Simulation summary

vdW-DF-cx run on Ba3Mg2ZnB3O9F3 in R3 (remark: doubtful: it includes the strain energy of another functional's geometry) finished: enthalpy of formation = -3.0 eV/atom